Calculated properties

Experiment gives SnPt3 (Pm-3m) a = 4 Å (L1_2). We ran DFT (r2SCAN) on L12 SnPt3 (Pm-3m, no. 221) and found that its lattice constant a is 4.030 Å, its density is 17.86 g/cm³, its mean distance to the nearest neighbour is 2.850 Å and its mean distance from Sn to its 12 nearest neighbours is 2.850 Å.